Simulation summary

VAl2 (Cmmm, orthorhombic) / HSE12s / cell volume per atom 14.3 Å^3/atom
Pb2TaO4 (I4/mmm, tetragonal), under 2 GPa pressure / DFT (PBEsol) / cell volume per atom 14.8 Å^3/atom
CeMnSi (P4/nmm, tetragonal) / DFT (PBEsol) / cell volume per atom 17.9 Å^3/atom
Lu4S3O4 (Amm2, orthorhombic) / SevenNet-0+D3(BJ) (machine-learned potential) / cell volume per atom 15.6 Å^3/atom
ordered Sn0.5Ge0.25Si0.25O2 (C2/m, monoclinic) / r2SCAN+rVV10 / cell volume per atom 10.2 Å^3/atom
AlB3P4 (Cm, monoclinic), -0.8% isotropic strain within the (010) plane / DFT (PBEsol) / cell volume per atom 13.4 Å^3/atom
Ag2HgSnS4 (I-42m, tetragonal), -1% strain applied along the [001] axis / MACE-MPA-0 (machine-learned potential) / cell volume per atom 25.5 Å^3/atom
KLi2CuO2 (I4/mmm, tetragonal) / DFT (PBEsol) / cell volume per atom 12.7 Å^3/atom